{"formula": "monoclinic TiPt2S3Se3", "sg": "Cm", "case": "neutral vacant S site (site 1 of 3), 27-atom cell", "xc": "HSE06+D3(BJ)", "calculated widest gap near the Fermi level [eV]": 0.383, "calculated gap between filled and empty levels [eV]": 0.000}
{"formula": "tetragonal Ti4TaAl5", "sg": "P4/mmm", "xc": "DFT (PBEsol)", "volume [Å³/atom]": 15.9}
{"formula": "(110) cubic ZrRuNiIn surface", "sg": "F-43m", "case": "6.7 Å film", "xc": "DFT (PBEsol)", "work function [eV]": 4.29}
{"formula": "monoclinic Ge3Si13", "sg": "C2", "case": "neutral vacant Si site (site 4 of 7), 48-atom cell", "xc": "r2SCAN meta-GGA", "mean outward shift of the defect site's first shell of neighbours [Å]": -0.288, "largest shift of a host atom [Å]": 0.455}
{"formula": "orthorhombic dimolybdenum carbide", "sg": "Pnnm", "xc": "PET-OMat-S (machine-learned potential)", "formation energy [eV/atom]": -0.19, "measured": "Mo2C (phase not stated): formation enthalpy = -11 kcal/mol (298 K, combustion calorimetry)"}
{"formula": "(100) orthorhombic mercuric selenide surface", "sg": "Pmmn", "case": "6.5 Å film", "xc": "DFT (PBEsol)", "ionization potential [eV]": 5.57, "measured": "HgSe (F-43m): ionisation energy = 5.8 eV (photoelectric threshold)"}
{"formula": "Na2InGaSe4", "sg": "I-4", "case": "(100) surface, 6.7 Å film", "xc": "BEEF-vdW", "remark": "doubtful: it includes the strain energy of another functional's geometry", "surface energy [J/m2]": 0.44}
{"formula": "trigonal HfPd3Al2", "sg": "P-3m1", "xc": "DFT (PBEsol)", "density of states within about 0.4 eV of the Fermi level [states/eV per atom]": 0.462}
{"formula": "hexagonal Mg2La", "sg": "P63/mmc", "case": "neutral La antisite on the Mg site (site 2 of 2), 36-atom cell", "xc": "DFT-LDA", "density of states within about 0.4 eV of the Fermi level [states/eV per atom]": 1.083}
{"formula": "UO2Br", "sg": "Cmcm", "case": "sheet, 1 layer", "xc": "rev-vdW-DF2+U", "largest spin moment on one atom [μB]": 1.078}
{"formula": "(100) monoclinic FeHgO surface", "sg": "C2/m", "case": "4.3 Å film", "xc": "LDA+U", "remark": "doubtful", "electron affinity [eV]": 5.19}
{"formula": "(001) tetragonal TiCuSb surface", "sg": "I4/mmm", "case": "6.7 Å film", "xc": "PET-MAD-S 1.6 (machine-learned potential)", "surface energy [J/m2]": 0.96}
{"formula": "CaIr4Zn8", "sg": "I4/mmm", "case": "neutral Ca-on-Ir antisite, 26-atom cell", "xc": "optB88-vdW", "density of states within about 0.4 eV of the Fermi level [states/eV per atom]": 0.396}
{"formula": "cubic In3BN4", "sg": "P-43m", "case": "Si incorporated on the B sublattice, 1 in 8", "xc": "vdW-DF3-opt2", "remark": "doubtful: it includes the strain energy of another functional's geometry", "substitution energy [eV]": -1.95}
{"formula": "rhombohedral Sc8Bi3AsTe4", "sg": "R-3m", "case": "neutral vacant Bi site, 32-atom cell", "xc": "r2SCAN meta-GGA", "mean outward shift of the defect site's first shell of neighbours [Å]": -0.086, "largest shift of a host atom [Å]": 0.102}
{"formula": "rhombohedral Y2NiZnO6", "sg": "R-3", "case": "Al incorporated on the Zn sublattice, 1 in 4", "xc": "HSE06 hybrid DFT", "calculated widest gap near the Fermi level [eV]": 0.876, "calculated gap between filled and empty levels [eV]": 0.000, "net spin moment of the cell [μB]": 1, "largest spin moment on one atom [μB]": 0.509}
{"formula": "Nb4Ru5Ir", "sg": "P-1", "case": "(001) surface, 12.2 Å film", "xc": "HSE06 hybrid DFT", "remark": "doubtful: it includes the strain energy of another functional's geometry", "surface energy [J/m2]": 2.98}
{"formula": "orthorhombic Y2SSe2", "sg": "Immm", "xc": "WC", "remark": "doubtful: it includes the strain energy of another functional's geometry", "formation energy [eV/atom]": -1.97}
{"formula": "orthorhombic FeAl2", "sg": "Fddd", "xc": "r2SCAN meta-GGA", "lattice constant a [Å]": 4.592, "lattice constant b [Å]": 7.691, "lattice constant c [Å]": 8.518}
{"formula": "Nb3Ir", "sg": "Pm-3n", "case": "Ga substituting for Ir, 6.25% Ga", "xc": "HSE06 hybrid DFT", "density of states within about 0.4 eV of the Fermi level [states/eV per atom]": 0.464}
{"formula": "monoclinic Tl3BS3", "sg": "P21/m", "case": "As incorporated on the S sublattice (site 2 of 2), 1 in 12", "xc": "DFT-LDA", "remark": "doubtful: it includes the strain energy of another functional's geometry", "substitution energy [eV]": 2.42}
{"formula": "(101) alpha-cristobalite germanium oxide surface", "sg": "P41212", "case": "8.2 Å film", "xc": "DFT-LDA", "surface energy [J/m2]": 0.67}
{"formula": "BaMgO2", "sg": "P3121", "xc": "HSE06 hybrid DFT", "calculated band gap [eV]": 4.76}
{"formula": "cubic ZrRuCoGa", "sg": "F-43m", "case": "neutral vacant Ga site, 32-atom cell, from the pure elements", "xc": "DFT (PBEsol)", "formation energy [eV]": 4.35}